We ran MACE-MPA-0 (machine-learned potential) on Zn5CdS2Se4 (space group P1) and found that its B0 is 57 GPa.

When AgAlS2 (space group P42/m) (on the lattice of AgAlSe2) is calculated with MACE-MPA-0 (machine-learned potential), the wavenumber of the lowest-lying optical phonon at the Brillouin zone centre (negative if imaginary) is 51.57 cm⁻¹.

When tetragonal scandium gallium aluminum nitride (Sc2GaAlN4) (space group I-4) is calculated with BEEF-vdW, the directional harmonic mean hole mass ⟨1/mh*⟩⁻¹ is 2.772 mₑ.

When monoclinic Sr2CAs2ClBr (space group Cm) (-1.5% uniaxial strain along [010], other dimensions held) is calculated with HSE06 (remark: without LO-TO splitting), the highest phonon wavenumber at q = 0 (without LO–TO splitting) is 1120 cm⁻¹.